[r²SCAN+SOC] Zr₂TaGe₂ in P4/mbm: E_form = -0.79 eV/atom
[LDA] CaGeO₃ wollastonite in P1̄ (remark: doubtful: it includes the strain energy of another functional's geometry): E_form = -2.68 eV/atom; vs experiment: formation enthalpy -1285.3 kJ/mol (triclinic, 298 K)
[PBEsol] Fe2Co3Ga in P-3m1: E_form = -0.17 eV/atom
[r²SCAN+D3(BJ)] Sb2SeTe2 in P2/m, sheet, 1 layer: E_form = -0.10 eV/atom
[PBEsol] PdAu7 in Fm-3m: E_form = -0.04 eV/atom
[BLYP] V₆Pd₃NiAg₂ in C2/m (remark: doubtful: it includes the strain energy of another functional's geometry): E_form = 0.09 eV/atom
[PET-MAD-S 1.6 (machine-learned potential)] NbMoRuC in P6̄m2: E_form = -0.20 eV/atom
[N12] ScInAl in P6̄m2: E_form = -0.39 eV/atom
[LDA] Rh2Cu5 in C2/c (remark: doubtful: it includes the strain energy of another functional's geometry): E_form = 0.12 eV/atom
[SevenNet-l3i5 (machine-learned potential)] La₃Cu in P4/mmm (remark: doubtful: it relaxed to a cell whose proportions differ from the given one's by over 8%): E_form = -0.09 eV/atom
[LDA] Y₄SnTe₄ in C2/m (remark: doubtful: it includes the strain energy of another functional's geometry): E_form = -1.32 eV/atom
[LDA] PdF₅ in C2/c: E_form = -1.37 eV/atom
[r²SCAN+rVV10] VFeSb in P6₃/mmc (remark: doubtful: it includes the strain energy of another functional's geometry): E_form = 0.16 eV/atom
[HSE06] FePt₅ in P6̄2m (remark: doubtful: it includes the strain energy of another functional's geometry): E_form = -0.26 eV/atom
[PBEsol] Sr₃Pd₆Sn₃As₂P in Fmm2: E_form = -0.77 eV/atom
[PBEsol] Ir₆Zn₃AlGa₂ in Cmmm: E_form = -0.41 eV/atom
[r2SCAN] Mg4Rh8AlSi3 in Pm-3m: E_form = -0.85 eV/atom
[HSE06] FeCuO in P4/nmm, atomically thin sheet, 1 ML (remark: not the ground state; doubtful: it includes the strain energy of another functional's geometry): E_form = -0.64 eV/atom
[BEEF-vdW] CoNiV4Se8 in P-1 (remark: doubtful: it includes the strain energy of another functional's geometry): E_form = -0.53 eV/atom
[HSE06] ScHfTi₂Sb₂ in I4mm (remark: doubtful: it includes the strain energy of another functional's geometry): E_form = -0.71 eV/atom
[LDA] KNa₂Au₃P₂ in R3̄m: E_form = -0.42 eV/atom
[PET-OMAD-S+D3(BJ) (machine-learned potential)] ZrSnS₄ in Pmc2₁: E_form = -1.08 eV/atom
[r2SCAN] Y₂NiAs₂ in P6₃/mmc: E_form = -1.44 eV/atom
[MACE-MPA-0 (machine-learned potential)] KNa₂Sb in Fm3̄m: E_form = -0.44 eV/atom